Crystal & Space group & Method & Result \\
\hline
cubic Ag₃NbTe₄ & #215 & r²SCAN+rVV10 & 1D u_rms(Ag) at 298 K 0.162 angstrom; 1D u_rms(Nb) at 298 K 0.110 angstrom; 1D u_rms(Te) at 298 K 0.140 angstrom \\
KAgF3 & Pnma & r2SCAN & 1D u_rms(K) at 298 K 0.150 angstrom; 1D u_rms(Ag) at 298 K 0.100 angstrom; 1D u_rms(F) at 298 K 0.151 angstrom \\
3R-zirconium dichloride & #160 & r²SCAN+rVV10 & 1D u_rms(Zr) at 298 K 0.077 angstrom; 1D u_rms(Cl) at 298 K 0.091 angstrom \\
tetragonal Ti₅Si₄ & #92 & r2SCAN & 1D u_rms(Ti) at 298 K 0.064 angstrom; 1D u_rms(Si) at 298 K 0.066 angstrom \\
rhombohedral Ag₃TiF₇ & #160 & r2SCAN & 1D u_rms(Ag) at 298 K 0.122 angstrom; 1D u_rms(Ti) at 298 K 0.094 angstrom; 1D u_rms(F) at 298 K 0.134 angstrom \\
tetragonal Ga₂Se₅ & #87 & r²SCAN+rVV10 & 1D u_rms(Ga) at 298 K 0.106 angstrom; 1D u_rms(Se) at 298 K 0.105 angstrom \\
SbSiTe3 & R-3 & r²SCAN+rVV10 & 1D u_rms(Sb) at 298 K 0.143 angstrom; 1D u_rms(Si) at 298 K 0.128 angstrom; 1D u_rms(Te) at 298 K 0.135 angstrom \\
SrMg2Sb2 & P-3m1 & r²SCAN+rVV10 & 1D u_rms(Sr) at 298 K 0.105 angstrom; 1D u_rms(Mg) at 298 K 0.109 angstrom; 1D u_rms(Sb) at 298 K 0.095 angstrom \\